We ran hybrid DFT (HSE06) on a Si atom (bonded to 1 H at 1.48 Å, 1 O at 1.76 Å and 2 Si at 2.33 to 2.34 Å; bonded to the added H; 0.9 Å into the Si from the interface) at interstitial H (charge +1; 0.1 Å into the amorphous SiO2 from the interface) in a stack of (110)Si/SiO$_2$ structure (remark: one small model of the interface; atoms move off their sites) and found that its intrinsic-atomic-orbital (IAO) charge of Si (ground state) is 0.50 e. We ran hybrid DFT (HSE06) on a Si atom (bonded to 3 O at 1.61 to 1.66 Å and 1 Si at 2.41 Å; 1.3 Å from the defect's centre; 3.6 Å into the amorphous SiO2 from the interface at the Si face (0001) of 4H-SiC) at an O vacancy (charge +2; 2.7 Å into the amorphous SiO2 from the interface at the Si face (0001) of 4H-SiC) in a stack of SiO2 on the polar faces of 4H-SiC (remark: one small model of the interface) and found that its intrinsic-atomic-orbital (IAO) charge of Si (ground state) is 1.39 e.